1. In₃GaO₆ (R3), +1.5% equibiaxial strain in (0001), other strain components zero: PBEsol (remark: doubtful) hole effective mass (harmonic mean over directions) 3.050 m_e
2. Al₄As₃P (P-43m): PBEsol hole effective mass (harmonic mean over directions) 0.256 m_e, isotropic shear modulus μ (Hill approximation) 40.82 GPa, VRH Young's modulus 103.8 GPa, elastic constant C11 112.7 GPa, elastic constant C12 57.36 GPa
3. K₂CuSb (Cmcm), -1% (001) biaxial strain: TASK hole effective mass (harmonic mean over directions) 1.857 m_e
4. ScGa₂AlS₆ (R3): PBEsol hole effective mass (harmonic mean over directions) 0.867 m_e, isotropic shear modulus μ (Hill approximation) 30.15 GPa, VRH Young's modulus 81.57 GPa, elastic constant C11 146.3 GPa, elastic constant C12 76.43 GPa
5. BeZn₂S₂Te (Imm2): r2SCAN+D3(BJ) hole effective mass (harmonic mean over directions) 0.479 m_e
6. Ge₄SSe₃ (Pm), -2.4% equibiaxial strain in (001), other strain components zero: LDA (remark: doubtful: the gap is so narrow that the bands may be inverted) hole effective mass (harmonic mean over directions) 0.285 m_e
7. rutile TiO2 (P42/mnm), -1.2% biaxial strain in the (110) plane: PBE hole effective mass (harmonic mean over directions) 3.847 m_e, elastic strain energy 5.807 meV per atom, average in-plane stress (tensile positive) -7.301 GPa [experiment: unstrained TiO2 (anatase, I41/amd): hole mass = 0.8 m_e]
8. Y₃AlN₄ (P3m1), in the In₃AlN₄ lattice: LDA (remark: doubtful) hole effective mass (harmonic mean over directions) 3.552 m_e
9. Ge₂Y₂Te₅ (P-3m1): PBE hole effective mass (harmonic mean over directions) 1.032 m_e
10. MoSSe (P-6m2): LDA hole effective mass (harmonic mean over directions) 0.806 m_e
11. CdGeO₂ (P4/nmm): LDA (remark: doubtful) hole effective mass (harmonic mean over directions) 1.830 m_e
12. BiTaO4 (I41/a), on the lattice of BiVO4: WC hole effective mass (harmonic mean over directions) 1.422 m_e